Compound; Symmetry; System; Method; Longest Tb–neighbour distance in the first coordination sphere [Å]; Perpendicular strain ε⊥ along the (100) normal [%]
TbCo2Ni3; Cmmm; biaxially strained by -1% in the (100) plane; PBEsol; 3.088; 0.911